[PBE] VMnP (space group P4/nmm), (100) surface, 8.7 Å film (remark: doubtful): average nearest-neighbour interatomic distance = 2.342 Å, slab thickness d between the centres of the outermost atoms = 7.391 Å, shortest interatomic contact = 2.285 Å